Pd2Au5Zn (Pbam), substitutional Li impurity at the Au site (site 2 of 3), 10% Li doping by DFT (PBEsol) => electronic density of states near the Fermi level (within about 0.4 eV) 0.268 states/eV per atom
In3Ga5Se4S4 (P1), substitutional Sb impurity at the S site (site 2 of 4), 1 of 8 replaced by rVV10 => lattice parameter a 3.912 Å, b 6.782 Å, cell length c 16.33 Å, average distance from the dopant site to its 3 nearest neighbors 2.678 Å, change in average atomic volume 1.590 %
FeNbGe2 (P4/nmm), (100) surface plane, film thickness 3.6 Å by DFT (PBEsol) => workfunction 4.43 eV
HfTa3C4 (Cmmm), neutral Ta vacancy (site 2 of 2), 32-atom cell by hybrid DFT (HSE06) => electronic density of states near the Fermi level (within about 0.4 eV) 0.190 states/eV per atom
Hf3Pd5 (P4/mmm), (110) surface plane, film thickness 4.8 Å by DFT (PBEsol) => workfunction 4.21 eV
Ni2Nb4S8TeSe3 (P1) by rVV10 => arithmetic mean of the Voigt and Reuss shear moduli 20.05 GPa, Hill-averaged Young's modulus 51.77 GPa, highest Gamma-point phonon wavenumber of the calculated cell 364.7 1/cm, alloy formation enthalpy from the C2/m parent compounds NiNb2S4Se2 and NiNb2S4Te2 0.517 meV per atom, Poisson's ratio ν_H in the Hill approximation 0.291
CsCaN3O6 (R3), neutral Xe interstitial, 44-atom cell by r2SCANh => theoretical largest gap near E_F 3.619 eV, theoretical highest occupied to lowest unoccupied eigenvalue gap 3.619 eV
TiAgCuAl (P4mm) by DFT (r2SCAN) => electronic density of states near the Fermi level (within about 0.4 eV) 0.625 states/eV per atom
PbTe2 (I4/mcm), (100) surface plane, film thickness 10.3 Å by DFT (r2SCAN) => IP 4.77 eV
SnZnSSe, sheet by hybrid DFT (HSE06) (remark: doubtful) => electron affinity 3.61 eV
CdZn3STe3 (Pm) by hybrid DFT (HSE06) => theoretical largest gap near E_F 1.704 eV, theoretical highest occupied to lowest unoccupied eigenvalue gap 1.704 eV
Mg6S5Se (C2/m), (010) surface plane, film thickness 16.6 Å by HSE12s => IP 5.64 eV
PdGaF6 (P-1), (010) surface, 11.2 Å film by DFT (PBEsol) => surface energy γ 0.37 J/m2
Sc3CoZn2 (P4/mmm), (110) surface, 6.8 Å film by hybrid DFT (HSE06) (remark: doubtful: it includes the strain energy of another functional's geometry) => surface energy γ 1.58 J/m2
CoFe (Pm-3m), (110) surface, 9.9 Å film by HSE12s => electronic density of states near the Fermi level (within about 0.2 eV) 0.112 states/eV per atom, spin polarization near E_F 81.93 %, max. atomic spin moment m_s 3.494 μ_B
FeSeO (P21/c), (010) surface plane, film thickness 10.3 Å by DFT (PBEsol) => surface energy γ 1.55 J/m2
Hf2Rh2Au (P4/mbm), (100) surface plane, film thickness 11.0 Å by DFT (r2SCAN) => workfunction 3.77 eV
SrCu2AsSb (P4/nmm), (100) surface plane, film thickness 4.4 Å by HSEsol => electronic density of states near the Fermi level (within about 0.2 eV) 0.271 states/eV per atom
ordered InP0.5As0.5 (P4/mmm) by PET-OMAD-S (machine-learned potential) => K_0 69 GPa
Cs2BrClF12 (R-3) by DFT (r2SCAN) => formation energy per atom -1.47 eV atom⁻¹
Sr2Ga3 (Fdd2), (100) surface plane, film thickness 15.6 Å by DFT (PBEsol) => surface energy γ 0.77 J/m2
In5NP2As2 (Cm), (010) surface plane, film thickness 8.2 Å by BEEF-vdW (remark: doubtful: it includes the strain energy of another functional's geometry) => surface energy γ 0.53 J/m2
InGa3N2Sb2 (C2), substitutional Sn impurity at the Sb site, 25% Sn doping by DFT (PBEsol) => electronic density of states near the Fermi level (within about 0.4 eV) 0.239 states/eV per atom
BeCdPb2As4 (I-42m) by DFT (PBEsol) => electronic density of states near the Fermi level (within about 0.4 eV) 0.175 states/eV per atom